First-principles data

r2SCAN+rVV10 predicts that a lithium tetraiodogallate(110) slab in P2$_{1}$/c has a surface energy per unit area of 0.14 J m⁻². r2SCAN+rVV10 predicts that a Ca2 S4 Sn1(111) slab in Pbam has a surface energy per unit area of 0.64 J m⁻². r²SCAN gives the (11-1) surface of K2Hg(TeO3)2 in P-1 a surface energy per unit area of 0.21 J m⁻². r²SCAN predicts that a B1 C2 Ni1 Th4(001) slab in Amm2 (no spin) has a surface energy per unit area of 0.89 J m⁻². r²SCAN gives the (10-11) surface of Pt3AlO2 in P-3m1 a surface energy per unit area of 1.67 J m⁻². r2SCAN+U predicts that a La3 Mg4 O21 Sb5(010) slab in P1 (remark: may be polar) has a surface energy per unit area of 1.35 J m⁻². r²SCAN predicts that a Be1 Mg1 O8 Se2(112) slab in P-4 has a surface energy per unit area of 0.52 J m⁻². r²SCAN predicts that an As7 Fe6 Mg2 Ni6(10-10) slab in P-6 has a surface energy per unit area of 1.01 J m⁻². r²SCAN gives a Bi1 Nb6 Sb1(110) slab in F4$_{1}$32 a surface energy per unit area of 1.96 J m⁻². r2SCAN+U gives a nickelous sulfate(110) slab in Pnma a surface energy per unit area of 0.64 J m⁻². r2SCAN+rVV10 gives a Fe7 Ge1(110) slab in C2/m a surface energy per unit area of 2.56 J m⁻². r²SCAN gives a Ga3 U2 Zn1(20-21) slab in P6$_{3}$/mmc a surface energy per unit area of 1.32 J m⁻². r2SCAN+rVV10 predicts that a Bi1 Pa2 S6(11-20) slab in P-3 has a surface energy per unit area of 0.58 J m⁻². r²SCAN predicts that a K14 O16 P4 Se2 Te1(10-1) slab in P1 has a surface energy per unit area of 0.24 J m⁻². r²SCAN predicts that an Al1 N2 V1(10-11) slab in P6$_{3}$/mmc (remark: may be polar) has a surface energy per unit area of 2.76 J m⁻². r²SCAN predicts that a B2 P2 Zr1(10-12) slab in P-6m2 has a surface energy per unit area of 0.87 J m⁻². r²SCAN predicts that a NaAgSn$_{2}$F$_{10}$·2H$_{2}$O(101) slab in P1 has a surface energy per unit area of 0.20 J m⁻². r²SCAN predicts that the (421) surface of Fe4Co3Ni in P4/mmm has a surface energy per unit area of 2.67 J m⁻². r²SCAN predicts that the (101) surface of VMn2C in Pnma has a surface energy per unit area of 2.71 J m⁻². r²SCAN predicts that an Ir3 Mn1(10-17) slab in R-3m has a surface energy per unit area of 2.50 J m⁻². r²SCAN gives a Co1 Cu1 Pb9 Pd8 Zr9(211) slab in I-4m2 a surface energy per unit area of 1.46 J m⁻². r²SCAN predicts that the (001) surface of Ti3ZnN in Cmcm has a surface energy per unit area of 2.15 J m⁻². r2SCAN+rVV10 gives a Co2 Ge2 Mo1 Ti1(111) slab in P-42c (no spin) (remark: may be polar) a surface energy per unit area of 2.83 J m⁻². PBEsol gives a Mn1 Mo1(100) slab in Fd-3m a surface energy per unit area of 3.07 J m⁻². r²SCAN predicts that a Hf1 Mn3 Nb1 Zn1(11-20) slab in P6$_{3}$mc has a surface energy per unit area of 2.09 J m⁻². PBEsol predicts that the (021) surface of CrFeB2 in Pmc21 has a surface energy per unit area of 3.32 J m⁻². r²SCAN predicts that a C2 Hf3 Pt1(0001) slab in P6$_{3}$/mmc has a surface energy per unit area of 1.75 J m⁻². r²SCAN gives the (103) surface of Fe13Co2Rh5 in I4/mmm a surface energy per unit area of 2.63 J m⁻². r2SCAN+rVV10 predicts that a potassium yttrium diphosphate(100) slab in P2$_{1}$/c has a surface energy per unit area of 0.76 J m⁻². r²SCAN predicts that the (11-2) surface of Al2GeO5 in C2/c has a surface energy per unit area of 1.58 J m⁻². r²SCAN gives an Al1 Au4 Sc2 Zn1(20-21) slab in P-3m1 a surface energy per unit area of 1.48 J m⁻². r²SCAN gives a Bi2 O9 Ra4(101) slab in P-1 (remark: may be polar) a surface energy per unit area of 0.78 J m⁻².